At the GFN1-xTB (tight binding) level, Ga2AlAs3 [Imm2] (+1.5% isotropic strain within the (001) plane) shows a lowest optical phonon at the zone centre (negative if imaginary) of 62.82 cm⁻¹.
According to MACE-MPA-0 (machine-learned potential), CoPd3Si8 [Pmmm] has a lowest optical phonon at the zone centre (negative if imaginary) of 28.31 cm⁻¹.
According to PET-OMat-S (machine-learned potential), MgCdS2 [R3m] (+2% biaxial strain in the (0001) plane) has a lowest optical phonon at the zone centre (negative if imaginary) of 63.56 cm⁻¹.
According to DFT (PBEsol), cubic HfO2 [Fm-3m] (remark: doubtful) has a lowest optical phonon at the zone centre (negative if imaginary) of 258.3 cm⁻¹.
According to Tersoff (force field), ordered Ge0.25Si0.75 [P2_1/m] (pressure: 3 GPa) has a lowest optical phonon at the zone centre (negative if imaginary) of 127.2 cm⁻¹.
At the Stillinger-Weber (force field) level, ordered ZnS0.2Se0.6Te0.2 [Imm2] shows a lowest optical phonon at the zone centre (negative if imaginary) of 56.61 cm⁻¹.
At the GFN1-xTB (tight binding) level, SnSi5 [P3m1] shows a lowest optical phonon at the zone centre (negative if imaginary) of 51.29 cm⁻¹.
At the DFT (PBE) level, HfMoS5 [I4mm] shows a lowest optical phonon at the zone centre (negative if imaginary) of -48.79 cm⁻¹.